DFT results

At the HISS level, the $\mathrm{Ge_{Si}}$-$\mathrm{V_{N}}$ complex in beta-trisilicon tetranitride (on the N site with 3 Si neighbours at a mean 1.74 Å, net spin 0 μB at charge -1 and 1 μB at charge -2, in a metastable form at charge -1) (remark: such values missed their lab check) shows a lattice relaxation energy in charge state -1, starting from the relaxed structure of charge state -2 of 1.11 eV, a Huang–Rhys factor in charge state -1, starting from the geometry of charge state -2 of 21, an effective harmonic phonon energy of the q = -1 potential energy curve in the -1/-2 configuration coordinate diagram of 46 meV, a lattice relaxation energy in charge state -2, starting from the relaxed structure of charge state -1 of 1.01 eV, a Huang–Rhys factor in charge state -2, starting from the geometry of charge state -1 of 21 and an effective harmonic phonon energy of the q = -2 potential energy curve in the -1/-2 configuration coordinate diagram of 41 meV.

At the scalar-relativistic PBE0 level, the helium–silicon neutral-atom pair in isolation (lowest electronic state found, relative to the separate atoms) (remark: not checked against measurements) shows an interaction energy at a separation of 1.2 Å of 3.531 eV, an interaction energy at a separation of 1.3 Å of 2.333 eV, an interaction energy at a separation of 1.4 Å of 1.583 eV, an interaction energy at a separation of 1.5 Å of 1.098 eV, an interaction energy at a separation of 1.6 Å of 0.773 eV and an interaction energy at a separation of 1.8 Å of 0.388 eV.

According to r2SCAN on HSE06 geometries, C on N's site next to interstitial H in wurtzite AlN (P63mc) (charge -1, spin 1/2, about Cs symmetry, nucleus: Al with 4 N at 1.90 to 1.93 Å and 1 H at 2.10 Å, 2.1 Å from the atom with the most spin, mean of 2 alike) (remark: this charge is never the stable one) has a ²⁷Al C$_Q$ of 2.55 MHz and an atomic spin population (Voronoi partitioning) of 0.015 electrons.

According to rev-vdW-DF2//r2SCAN+rVV10, the reaction O-[C3H9Si]* + MoO2Cl2 → O-MoO2Cl* + [C3H9Si]Cl at a full inhibitor layer of hexamethyldisilazane (bound by SiMe3(NHSiMe3) + H* → SiC3H9* + SiC3H11N; 2.8 per nm²), less one molecule per cell, on amorphous SiO2 with 4.1 OH per nm² (1.45 nm² cell) (remark: not checked against measurements; one patch of a glass that a learned potential made; the slab has a lower form) has an E$_{TS}$ relative to the separated reactants of 1.14 eV, an activation barrier from the adsorbed state of 1.58 eV, an energy of the adsorbed products relative to the separated reactants of -0.18 eV and a reaction energy to the fully separated products, referenced to the separated reactants of 0.36 eV.

At the r²SCAN level, the $\mathrm{F_{i}}$ defect in gold dialuminide (AuAl$_2$) (Fm-3m) (most stable site, F next to 2 Al) shows a q$_{Bader}$(F) of -0.97 e and a V$_{Bader}$(F) of 11.8 Å³.

At the DD-PBE0 on HSE06 geometries level, the $\mathrm{Os_{i}}$ defect in diamond cubic elemental silicon (Fd-3m) (charge +1, spin 1/2, about D2d symmetry, nucleus: Os with 10 Si at 2.45 to 2.75 Å, part of the defect and with the most spin) (remark: transition-metal guests' couplings missed their lab check; sensitive to the k-mesh; the orbital term is left out, and may be large; the isotropic part lacks core polarization) shows an Os-189 anisotropic HFCC b (A∥ = a + 2b) of 32.5 MHz.

At the ωB97X-D3(BJ) level, the reactant complex of the gas-phase oxidative addition Rh(C2H4)(acac) + CH3CH2I → Rh(C2H4)(C2H5)(acac)I (singlet; acac: acetylacetonate) shows an interatomic distance R(C-I) for the bond cleaved during the reaction of 2.13 Å, a MBO of the C–I bond that breaks in the reaction of 1.01, a rhodium–carbon distance for the bond that the reaction forms of 3.60 Å, a bond order (Mayer) of the Rh–C bond formed on going from reactants to products of 0.00, a rhodium–iodine distance for the bond that the reaction forms of 2.57 Å and a bond order (Mayer) of the Rh–I bond formed on going from reactants to products of 0.61.

At the HISS level, molecular H$_2$ trapped interstitially in an amorphous In/Ga/Zn oxide, In:Ga:Zn = 4:1:1 (remark: a learned potential made the glass; not checked against measurements) shows a standard deviation over void-adjacent sites of the lowest single-step barrier for H$_2$ dissociation into a metal-bound H and a hydroxyl in charge state 0 of 0.26 eV and a σ of the lowest single-hop migration energy E$_m$ of H$_2$ over void-adjacent sites (q = 0) of 0.57 eV.

According to r²SCAN, an O atom (bonded to 3 In and 1 Ga; 3.19 Å from the defect) at interstitial H (charge -1; as a hydroxyl; nearest metals In at 2.5 Å, Zn at 2.6 Å, In at 2.8 Å, Zn at 2.8 Å and Zn at 2.8 Å) in amorphous InGaZnO$_4$ with a low mass density of 4.75 g cm⁻³ (remark: not checked against measurements; a learned potential made the glass; metals trap two of the electrons, and in HSE06 such forms are almost never as stable as charge +1; includes a lasting rearrangement of the glass; without the cell's charged background, about 0.2 eV higher per unit of positive charge; with the core hole its sign may differ) has an O 1s binding energy shift in the initial-state approximation, relative to the O mean in the pristine film of -0.16 eV and an initial-state O 1s core-level shift (CLS) from the same atom's binding energy in the pristine structure of 0.14 eV.

According to r2SCAN+rVV10, the removal of one surface atom as NiI2(g) on initially bare NiAl(110), after adsorbing 8.7 I per nm² (0.92 nm² cell) (remark: not checked against measurements; a rebuilt layer, which a real surface needn't reach; an upper bound) has a ΔE$_{removal}$ at the most favorable site found, with any ligands drawn from the surface of 3.60 eV.

At the ωB97M-V//ωB97X-D3(BJ) level, gaseous TiCl(OEt) (name: chloro(ethoxo)titanium) shows a change in cation energy upon geometry optimization from the neutral structure of -0.31 eV and an anion relaxation energy (E$_{relaxed}$ − E$_{neutral}$ geometry) of -0.03 eV.

At the rev-vdW-DF2 level, the reaction CH2C* → CHC* + H* on Mo(111) (remark: not checked against measurements) shows a ΔE$_{rxn}$ (species adsorbed separately) of -0.67 eV.

According to RPBE ΔSCF on r2SCAN+rVV10 geometries, a C atom (in CH3; bonded to 3 H, and to Al and 2 Ru of the surface) of reacted Pt(MeCp)Me3 (split into C8H12Pt (on Al and Ru), CH3 (on Al and Ru) and H (on Ru)) on clean RuAl(110) slab (coverage 1.00 per nm²) (remark: not checked against measurements; other products may be lower) has a C 1s binding energy shift relative to C bonded to 3 H and Pt in gas-phase MeCpPtMe3, with the work function of the adsorbate-free surface added of -0.52 eV.

At the r2SCAN+rVV10 level, the reaction Mg (adatom) + Al (top layer) → Mg (top layer) + Al (adatom) (incorporation of an adatom) on clean (11-20) surface of AlN (1.07 nm² cell) shows an avg. Mg-substrate bond distance (adatom) of 2.81 Å and a mean length of the bonds between magnesium in the uppermost layer and neighbouring host atoms of 2.03 Å.

At the HSE06 level, diffusion of interstitial Al in ZB gallium monoarsenide (path: the lowest for long-range travel, charge +1) shows a diffusion barrier of 1.41 eV.

According to r2SCAN+rVV10, the P_S–V_S complex with the vacancy across the layer in free-standing monolayer 2H-WS$_2$ (remark: a lower bound, as the guest's own compounds aren't counted; not checked against measurements) has a zero-charge formation energy under tungsten-rich conditions, with phosphorus from black phosphorus of 2.57 eV and a zero-charge formation energy under sulfur-rich conditions, with phosphorus from black phosphorus of 5.12 eV.

At the r²SCAN level, Bi at the fcc Cu Σ5 (210)[001] symmetric tilt GB (substituting on the most open Cu site, one solute atom per 0.86 nm²) (remark: this method missed its lab check) shows an impurity segregation energy with respect to the substitutional position in bulk Cu (negative = attractive) of -1.33 eV.

At the RPBE//rev-vdW-DF2 level, the reaction CH* → C* + H* on Al-terminated γ-TiAl(110) shows an intrinsic activation energy of the surface step, from the adsorbed reactant of 1.26 eV.

At the PBE0-D3(BJ) level, the gas-phase reaction Sc(iPr)3 → Sc(iPr)2 + iPr (remark: not checked against measurements) shows a bond dissociation enthalpy (BDE) at 298 K of 253.1 kJ mol⁻¹ and an entropy change of the reaction at 298 K and 1 bar of 195 J/(mol K).

According to LDA on r2SCAN+rVV10 geometries, a free-standing (101) film of 8 cation layers cut from polar orthorhombic (Pca21) HfO2 (polar axis c, with 3 H2O taken up on each face and 1 × (H⁺ taken off on the positive face and H⁺ added on the negative face) per 36 Å² cell) (remark: not checked against measurements; some molecules are loosely bound and turn easily; sensitive to the arrangement of H) has a vacuum level on the side the polarization points toward minus that on the opposite side of 0.84 eV.

According to optB88-vdW on rev-vdW-DF2 geometries, an ordered monolayer of the amine C6H7N (R-NH2 → RNH2*, R = phenyl) on clean α-Al$_2$O$_3$(0001) surface (3.41 molecules per nm², 2 per cell) (remark: this kind of calculation missed its lab check; such changes were mostly too negative) has a ΔΦ (vacuum level shift, no band bending) of -1.85 eV.

At the ωB97M-V/SMD//B3LYP-D4 level, the wet-etch reaction in which aqueous OH⁻ breaks the Si-Si bond of silicon modeled as a SiH(SiH$_3$)F-SiH$_3$ cluster (3 further explicit waters, etchant at 1 mol/L, associative path) (remark: this method missed its lab check) shows an E$_{el}$(product complex) − E$_{el}$(separated reactants) of -175.0 kJ mol⁻¹.

At the rev-vdW-DF2//r2SCAN+rVV10 level, atomic N adsorbed on GaN(0001), with OH on three in four of the top Ga atoms and H2O on the rest (coverage 0.95 per nm²) (remark: not checked against measurements; the slab has an unscreened polarization field; the surface is metastable, as it has a lower form; at best metastable, as a reacted form is lower in r2SCAN+rVV10; a bond of the surface opens) shows an E$_{ad}$ (negative values indicate attraction to the surface) of -1.35 eV and an adsorption energy E$_{ads}$, with ½ E(N$_2$) as the adsorbate reference of 3.81 eV.

According to PBEsol on rescaled r2SCAN geometries (VASP), V_Al at the (111) CTB (coherent twin boundary) in aluminium (Al) (Fm-3m) (relative to its site in the bulk) (remark: not checked against measurements) has a site energy at 0.0 Å from the fault center (hexagonal stacking) of 0.051 eV and a site energy at 2.3 Å from the fault center (cubic stacking) of -0.044 eV.